Calculated properties

surface reaction Zr(CH3O)(CH3)* → Zr(CH3)* + CH3O* over Al-terminated D0_23-ZrAl3(110)
functional: optB88-vdW//rev-vdW-DF2
remark: this method puts whole depositions too far uphill
reaction energy for separately adsorbed reactants and products: 0.36 eV

bond scission of adsorbed SiH2F that gives SiHF* and H* on platinum (111)
functional: optB88-vdW//rev-vdW-DF2
remark: not checked against measurements
reaction energy for separately adsorbed reactants and products: -0.97 eV

bond scission of adsorbed SiHF that gives SiF* and H* on iridium (100)
functional: optB88-vdW//rev-vdW-DF2
remark: not checked against measurements
reaction energy for separately adsorbed reactants and products: -1.49 eV

the reaction Si3H8* → SiH3SiHSiH3* + H* on Si-terminated Mo3Si(110) precovered with 14.8 F per nm², 1.35 nm² cell
functional: optB88-vdW//rev-vdW-DF2
remark: not checked against measurements; the surface itself rearranges; the layer rearranges into a lower form than its reference; it may split as it lands; may include a further rebuilding of the surface
reaction energy for separately adsorbed reactants and products: 0.35 eV

Ge(111) surface with each topmost Ge atom bonded to one H atom, etch step (*Ge)SiHCl2 → *GeH + SiCl2(g) (SiCl2 leaving), periodic slab with a lateral area of 1.25 nm²
functional: HSE06-D3(BJ)//r²SCAN+rVV10
remark: r2SCAN+rVV10 missed its lab check on desorption
reaction energy (products separated): 2.29 eV

the reaction SiH2N(CH3)2* → N(CH3)2* + SiH2* on Mo/Si-terminated tetragonal MoSi2(110)
functional: optB88-vdW//rev-vdW-DF2
remark: not checked against measurements
reaction energy for separately adsorbed reactants and products: 0.10 eV

glassy GeSe, reaction Ge-Ge + H2O → Ge-OH + H-Ge of one molecule with one Ge-Ge bond, representative site, bond length 2.47 Å, first shell of attacked Ge: 2 Se + 2 Ge, first shell of leaving Ge: 2 Se + 2 Ge at 91°, 102°, 151° to the bond
functional: rev-vdW-DF2 on r²SCAN+rVV10 geometries
remark: the same calculation in r2SCAN+rVV10 missed its lab check on reaction energies; a learned potential made the glass
ΔE_rxn (vs. free molecule + empty glass, negative = favourable): 1.30 eV

otherwise hydrogen-covered germanium (001)-(2×1) surface, reaction CH3* + H* → CH4(g) (recombinative desorption) at facing atoms of two dimer rows (Ge-CH3 and Sn-H), 2.56 nm² slab cell
functional: RPBE//r²SCAN+rVV10
remark: not checked against measurements
E_rxn to fully separated products: 0.52 eV
reaction energy ΔE before by-product desorption, products adsorbed: 0.63 eV
desorption energy of the gaseous product: -0.11 eV